Calculated properties

Formula, Symmetry, Functional, Remark, Energy relative to the composition-weighted average of CaAu2SiS4 and CaAg2SiS4 in their I222 forms [meV per atom]
Ca2Ag3AuSi2S8, "P2, #3", PET-OMAD-S (machine-learned potential), doubtful: the cell and its end members may not have kept one structure, 2.846